Simulation summary

Compound  Space group  Case  Functional  Cell parameter a [Å]  Lattice constant b [Å]  c-axis lattice parameter [Å]  Calculated density [g/cc]  Mean NN distance [Å]  Minimum first-shell coordination distance d_min of Pb [Å]
BaPbHfZrO₆  Pmmm, no. 47  ε_biax = +1.5% in the (001) plane  PBEsol  4.215  5.804  5.958  8.091  2.247  2.902